First-principles data

reaction iPr-amd* → CH3CH(CH3)NCCH3* + CH3CH(CH3)N* on Al-terminated θ-CuAl2(001), iPr-amd: N,N'-diisopropylacetamidinate by harmonic transition-state theory on RPBE//rev-vdW-DF2 -> log10 k_fwd (s⁻¹) at 200 °C 5.6, log10 k_fwd (s⁻¹) at 300 °C 6.7, log10 k_fwd (s⁻¹) at 400 °C 7.5, lg(k_rev/s⁻¹) at 300 °C, site-normalised, unit coverages -2.2
the reaction Ta(CH2)(CH3)2Cl2* → Ta(CH3)2Cl2* + CH2* on N-terminated ε-TaN(10-11) by harmonic transition-state theory on r2SCAN+rVV10//rev-vdW-DF2 (remark: the same calculation in rev-vdW-DF2 missed its lab check on barriers) -> log10 k_fwd (s⁻¹) at 200 °C 6.5, log10 k_fwd (s⁻¹) at 300 °C 7.6, log10 k_fwd (s⁻¹) at 400 °C 8.5, lg(k_rev/s⁻¹) at 300 °C, site-normalised, unit coverages 4.3
SiH₂F₂_ads → SiHF₂_ads + H_ads on silicon-terminated TaSi₂(101̄2) by harmonic transition-state theory on rev-vdW-DF2 (remark: this method missed its lab check on barriers) -> log10 k_fwd (s⁻¹) at 200 °C 12.7, log10 k_fwd (s⁻¹) at 300 °C 12.8, log10 k_fwd (s⁻¹) at 400 °C 12.9, lg(k_rev/s⁻¹) at 300 °C, site-normalised, unit coverages 10.5, log10 of the reactive sticking coefficient at 300 °C 0.0
surface reaction HCOOH_ads → HCOO_ads + H_ads on single-crystal Ru(0001) by harmonic transition-state theory on rev-vdW-DF2 (remark: this method missed its lab check on barriers) -> log10 k_fwd (s⁻¹) at 200 °C 11.7, log10 k_fwd (s⁻¹) at 300 °C 12.0, log10 k_fwd (s⁻¹) at 400 °C 12.2, lg(k_rev/s⁻¹) at 300 °C, site-normalised, unit coverages 2.5, log10 of the reactive sticking coefficient at 300 °C 0.0
reaction Cu(cod)* + O* → Cu(cyclo[CH2CH2CHCHCH2CHCHCH])* + OH* on Cu(111), cod: 1,5-cyclooctadiene by harmonic transition-state theory on rev-vdW-DF2 (remark: this method missed its lab check on barriers; a lower minimum lies just before the saddle) -> log10 of the forward rate constant in s⁻¹ at 200 °C, per site at unit coverages 7.4, log10 of the forward rate constant in s⁻¹ at 300 °C, per site at unit coverages 8.3, log10 of the forward rate constant in s⁻¹ at 400 °C, per site at unit coverages 9.0
reaction MoO(acac)2(OH)* → MoO(acac)2* + OH* on Mo(110), acac: acetylacetonate by harmonic transition-state theory on rev-vdW-DF2 (remark: this method missed its lab check on barriers) -> log10 k_fwd (s⁻¹) at 200 °C 5.3, log10 k_fwd (s⁻¹) at 300 °C 6.8, log10 k_fwd (s⁻¹) at 400 °C 7.8, lg(k_rev/s⁻¹) at 300 °C, site-normalised, unit coverages 1.2
the reaction CH3C(CH)CH2* → CH3C(CH)CH* + H* on Si-terminated hexagonal MoSi2(10-11) by harmonic transition-state theory on optB88-vdW//rev-vdW-DF2 (remark: the same calculation in rev-vdW-DF2 missed its lab check on barriers) -> log10 k_fwd (s⁻¹) at 200 °C 6.7, log10 k_fwd (s⁻¹) at 300 °C 7.8, log10 k_fwd (s⁻¹) at 400 °C 8.5, lg(k_rev/s⁻¹) at 300 °C, site-normalised, unit coverages 3.4
the reaction (Cp)* → CHCHCHCHCH* on Rh(111) precovered with 3.0 I per nm², 1.01 nm² cell by harmonic transition-state theory on RPBE//rev-vdW-DF2 -> log10 k_fwd (s⁻¹) at 200 °C -1.0, log10 k_fwd (s⁻¹) at 300 °C 1.5, log10 k_fwd (s⁻¹) at 400 °C 3.2, log10 of the reverse rate constant in s⁻¹ at 300 °C 6.8
step AlCl(ad) + H(ad) → Al(ad) + HCl(ad) on the Al termination of Al₃Ti(110) by harmonic transition-state theory on optB88-vdW//rev-vdW-DF2 (remark: the same calculation in rev-vdW-DF2 missed its lab check on barriers) -> log10 of the forward rate constant in s⁻¹ at 200 °C, per site at unit coverages -7.1, log10 of the forward rate constant in s⁻¹ at 300 °C, per site at unit coverages -3.5, log10 of the forward rate constant in s⁻¹ at 400 °C, per site at unit coverages -0.9, lg(k_rev/s⁻¹) at 300 °C, site-normalised, unit coverages 9.5
reaction Ni(iPr-amd)2* → Ni(CH3CH(CH2)NC(CH3)NCH(CH3)CH3)(iPr-amd)* + H* on Al/Ni-terminated NiAl(110) precovered with 2.4 CH3 per nm², 1.64 nm² cell, iPr-amd: N,N'-diisopropylacetamidinate by harmonic transition-state theory on r2SCAN+rVV10//rev-vdW-DF2 (remark: the same calculation in rev-vdW-DF2 missed its lab check on clean surfaces' barriers; may be too fast, as any rise to the separated fragments isn't counted) -> log10 k_fwd (s⁻¹) at 200 °C 3.6, log10 k_fwd (s⁻¹) at 300 °C 5.2, log10 k_fwd (s⁻¹) at 400 °C 6.4
dissociation of adsorbed Al(C₂H₅)₃F into adsorbed Al(C₂H₅)₃ and an adsorbed F atom on Al-terminated γ-TiAl(110) by harmonic transition-state theory on RPBE//rev-vdW-DF2 (remark: the surface itself rearranges; DFT didn't follow the whole path) -> log10 k_fwd (s⁻¹) at 200 °C -3.1, log10 k_fwd (s⁻¹) at 300 °C -0.5, log10 k_fwd (s⁻¹) at 400 °C 1.3, lg(k_rev/s⁻¹) at 300 °C, site-normalised, unit coverages 6.6
H transfer from adsorbed CH₂C to the Si/Ti-terminated C54-TiSi₂(131) surface (unit cell with a < b < c) to give CHC* and H* by harmonic transition-state theory on optB88-vdW//rev-vdW-DF2 (remark: the same calculation in rev-vdW-DF2 missed its lab check on barriers) -> log10 k_fwd (s⁻¹) at 200 °C 2.9, log10 k_fwd (s⁻¹) at 300 °C 4.8, log10 k_fwd (s⁻¹) at 400 °C 6.1, lg(k_rev/s⁻¹) at 300 °C, site-normalised, unit coverages 7.9